Calculated properties

| Compound | Symmetry | Method | Elastic Debye temperature [K] |
|---|---|---|---|
| FrRb4H5 | Immm | PBEsol | 172.1 |